First-principles data

compound, symmetry, case, functional, remark, result, lab value
rock-salt HfC, Fm-3m, "Mg substituting for Hf, 1 in 16", PBEsol, -, density of states within about 0.4 eV of the Fermi level 0.242 states/eV per atom, -
BaSr2CaZr2Ti2O12, R3m, -, PBEsol, -, mean electron effective mass 0.90 electron masses, -
orthorhombic GdMnO3(100) surface, -, 11.1 Å film, PET-OMat-S (machine-learned potential), not the ground state, surface energy 0.92 J/m², -
AlPSiS, P3m1, -, HSE06+D3, -, calculated smallest direct gap 2.868 eV; hole mass (harmonic mean over directions) 0.589 m_e, -
AgCu7(110) surface, "P4/mmm, No. 123", 9.2 Å film, HSE03, -, calculated band gap 0.00 eV, -
ScSeS, "C2/m, No. 12", -, HSE06, -, formation energy -1.69 eV per atom, -
HfAgAu3, "Amm2, No. 38", -, SOGGA, -, volume 17.4 Å³ per atom, -
SrPdSb, I41md, "(100) surface, 6.7 Å film", r²SCAN+SOC, doubtful: it includes the strain energy of another functional's geometry, surface energy 0.98 J/m², -
YMnFeSi2, "I-4m2, No. 119", -, PET-OMat-S (machine-learned potential), -, lowest optical phonon at the zone centre (negative if imaginary) 166.5 cm⁻¹, -
MgSc2Hf, R-3m, "(11-20) surface, 11.1 Å film", r²SCAN+SOC, -, density of states within about 0.2 eV of the Fermi level 1.225 states/eV per atom, -
RuB2(100) surface, "Pmmn, No. 59", 14.3 Å film, GAM, -, work function 4.88 eV, -
Hf2ZrSn2Se10, "P-1, No. 2", "neutral tin vacancy, 30-atom cell, from the pure elements", rVV10, -, formation energy 2.90 eV, -
Mn, "I-43m, No. 217", "cobalt on a lattice site (site 1 of 4), 1 in 29", PBEsol, doubtful, substitution energy 0.36 eV, -
TiPdGe, P-62m, -, HSE06, -, density of states within about 0.4 eV of the Fermi level 0.345 states/eV per atom, -
Ca2SnO4, Imma, -, TASK, -, calculated widest gap near the Fermi level 4.026 eV; calculated gap between filled and empty levels 4.026 eV, Ca2SnO4 (Pbam): band gap 5.05 eV
Sr2Ag2In, "C2/c, No. 15", -, HSE06, -, calculated band gap 0.00 eV, -
Sn3Ge3Si2, "R3m, No. 160", "neutral silicon vacancy (site 2 of 2), 32-atom cell", PBEsol, doubtful: a label or description may not fit the structure that was computed, density of states within about 0.4 eV of the Fermi level 0.255 states/eV per atom, -
Nb8Au(100) surface, "I4/mmm, No. 139", 4.8 Å film, SOGGA, -, density of states within about 0.2 eV of the Fermi level 0.940 states/eV per atom, -
ZrCu4Zn, F-43m, "neutral Cu-on-Zr antisite, 24-atom cell, from the pure elements", r²SCAN, -, formation energy 1.83 eV, -
Ca4AuAg2, "R-3m, No. 166", "neutral carbon interstitial, 28-atom cell, from the pure elements", HSE06, doubtful: it includes the strain energy of another functional's geometry, formation energy 2.24 eV, -
HfTiSi, "Pnma, No. 62", "neutral titanium self-interstitial, 24-atom cell, from the pure elements", LDA, doubtful: it includes the strain energy of another functional's geometry, formation energy 3.39 eV, -
Na5MoNO4, "Cmcm, No. 63", "substitutional sulfur impurity at the nitrogen site, 1 in 4", r²SCAN+D3(BJ)-ATM, -, net spin moment of the cell 1 μB, -
PdPtF8, "Imm2, No. 44", -, SCAN+rVV10, doubtful, hole mass (harmonic mean over directions) 3.123 m_e, -
IrAsTe, Pmn21, "neutral As vacancy, 24-atom cell", rSCAN, doubtful, net spin moment of the cell 0.073 μB; largest spin moment on one atom 0.023 μB, -
post-perovskite MgGeO3, -, -, r²SCAN, -, lattice constant a 2.809 Å; lattice constant b 9.342 Å; lattice constant c 6.931 Å, -
Sr2PdZnAl6, "R-3, No. 148", "substitutional indium impurity at the aluminum site, 1 in 24", HSE06, doubtful: it includes the strain energy of another functional's geometry, substitution energy 0.26 eV, -
In4N2PSb, Amm2, "Te substituting for Sb, 1 in 4", HSE06, -, density of states within about 0.4 eV of the Fermi level 0.094 states/eV per atom, -
Fe5Ir, "P4/mmm, No. 123", -, PBEsol, -, volume 11.5 Å³ per atom, -
SnAt2, -, free-standing 2D crystal, SOGGA, -, electron affinity 3.98 eV, -
ScIn3GaN5, "R3m, No. 160", "neutral nitrogen vacancy (next to 1 Ga and 3 In), 30-atom cell", PBEsol, doubtful, net spin moment of the cell 0.119 μB; largest spin moment on one atom 0.011 μB, -
PdNi2InSb, P3m1, "neutral In-on-Pd antisite, 30-atom cell, from the pure elements", PBEsol, doubtful, formation energy 0.53 eV, -
Sc3Ir3BGe2, "P31m, No. 157", "neutral boron self-interstitial, 27-atom cell, from the pure elements", PBEsol, -, formation energy 0.69 eV, -